- LiZn3(0001) surface (space group P63/mmc, no. 194), 4.3 Å thick film: DFT-PBEsol WF 3.79 eV
- hcp Cu(0001) surface (space group P63/mmc, no. 194), 8.2 Å thick film: DFT-PBEsol E_surf 1.60 J m-2; vs lab value: Cu (fcc, Fm-3m): mean surface energy 1.75 J/m²
- CsPbBr3 (space group I4/mcm, no. 140), Va_Cs^0, supercell size: 30 atoms, reference: pure elements: DFT-PBE (remark: doubtful) formation energy E_f 4.15 eV
- rock-salt YSb (space group Fm-3m), (001) surface, 18.4 Å film: DFT-PBE (remark: doubtful: it includes the strain energy of another functional's geometry) E_surf 0.50 J m-2
- WRu3 (space group P63/mmc): DFT-PBEsol a 5.446 Å, lattice parameter c 4.325 Å, ρ 14.56 g/cm³, average distance from each atom to its closest neighbor 2.673 Å, shortest interatomic distance d_min 2.672 Å
- HfZrTiS6 (space group R3): PET-MAD-S 1.6+D3(BJ) (machine-learned potential) polycrystalline shear modulus in the Voigt-Reuss-Hill approximation 26.16 GPa, VRH Young's modulus 64.58 GPa, C11 141.1 GPa, C12 27.78 GPa, C13 11.58 GPa, C33 43.06 GPa
- KI, (001) film, approximately 10 Å thick, with Na on the outermost K sites: DFT-PBEsol electron affinity 2.67 eV
- Zr2CrB2 (space group P4/mbm, no. 127): DFT-PBE (remark: not the ground state) a 6.208 Å, lattice parameter c 3.409 Å
- Li2CdSiGe2(11-20) surface (space group R3m, no. 160), 4.3 Å thick film: DFT-PBE E_vac − E_VBM 3.91 eV
- dhcp Pd(0001) surface, 6.8 Å thick film: DFT-PBEsol WF 5.37 eV; vs lab value: Pd (fcc, Fm-3m): work function 4.97 eV (photoelectric)
- BiPTa2O4Se4 (space group Cm, no. 8): DFT-PBEsol mean interatomic distance between bismuth and its 6 nearest neighbouring atoms 2.675 Å, mean interatomic distance between phosphorus and its 6 nearest neighbouring atoms 2.620 Å
- InTe, Cd_In in a sheet, sublattice concentration 1/18: DFT-PBEsol (remark: doubtful) WF 5.23 eV
- ordered In0.6Ga0.4As (space group Cm, no. 8), Ga_In^0 (site 2 of 3), supercell size: 30 atoms, reference: pure elements: DFT-PBEsol formation energy E_f -0.27 eV
- HfMoP2 (space group Imm2, no. 44): WC calculated band gap 0.00 eV
- ordered Mg0.25Zn0.75O(11-20) surface (space group P3m1, no. 156), 6.6 Å thick film: DFT-PBE E_vac − E_VBM 5.87 eV
- ordered Ge1.5Si1.5N4 (space group P-6, no. 174), In_Ge, sublattice concentration 1/6: DFT-PBEsol (remark: doubtful: the moment doesn't fit the electron count, so bands are partly filled on this k-mesh) cell spin magnetic moment 0.668 Bohr magnetons, largest single-site spin moment (m_max) 0.194 Bohr magnetons
- cubic SrTiO3 (space group Pm-3m), La substituting for Sr, 1 in 8: DFT-r2SCAN (remark: doubtful: the cell's symmetry or starting geometry may have kept it from a lower structure) ΔE_sub -1.11 eV
- MgSiO3 (space group R3c), (11-20) surface, 9.8 Å film: DFT-PBEsol electron affinity 3.14 eV
- TaNb2Si9C12 (space group P31m, no. 157): DFT (LDA) density of states within about 0.4 eV of the Fermi energy 0.309 states/eV per atom
- HgZnSeTe (space group R3m), (11-20) surface, 8.6 Å film: PET-MAD-S 1.6 (machine-learned potential) E_surf 0.28 J m-2
- BaMg2Pb2(100) surface (space group P4/nmm, no. 129), 7.4 Å thick film: DFT-PBE (remark: doubtful: it includes the strain energy of another functional's geometry) E_surf 0.52 J m-2
- ω-Zr(0001) surface, 8.3 Å thick film: DFT-r2SCAN E_surf 2.18 J m-2; vs lab value: Zr (α (hcp), P63/mmc): mean surface energy 1.9 J/m²
- Si3As4 (space group P31c, no. 159): DFT-PBEsol a 10.04 Å, lattice parameter c 7.277 Å
- CuAu-ordered Al0.5Ga0.5As: DFT-PBE polycrystalline shear modulus in the Voigt-Reuss-Hill approximation 40.18 GPa, VRH Young's modulus 99.78 GPa, AlAs–GaAs mixing energy (F-43m endmembers as reference) 3.466 meV per atom, Hill-averaged Poisson ratio 0.241, longitudinal acoustic velocity (polycrystalline average) 5.219 km/s, transverse sound velocity v_t of the polycrystalline aggregate 3.047 km/s